DFT results

When B1 Mg1 Ni3 (space group Pm-3m, cubic) is calculated with DFT (r2SCAN), the formation energy from the elements is -0.23 eV/atom. We ran DFT (r2SCAN) on orthorhombic magnesium silicon nitride and found that its formation energy from the elements is -1.37 eV/atom. When Ni2 Zr5 (space group Cmmm, orthorhombic) (without spin polarization) is calculated with DFT (r2SCAN), the formation energy from the elements is -0.18 eV/atom. We ran DFT (r2SCAN) on Be1 Ca2 Ir1 (space group P-3m1, trigonal) and found that its formation energy from the elements is -0.33 eV/atom. When vacancy-ordered double perovskite cesium platinum iodide is calculated with r2SCAN+rVV10, the formation energy from the elements is -0.97 eV/atom. We ran DFT (r2SCAN) on Pb1 Zr2 (space group I4/mmm, tetragonal) and found that its formation energy from the elements is -0.31 eV/atom. When ThZrN2 (space group R-3m) is calculated with DFT (r2SCAN), the formation energy from the elements is -1.79 eV/atom. When CsCl-type LiMg is calculated with DFT (r2SCAN), the formation energy from the elements is -0.05 eV/atom.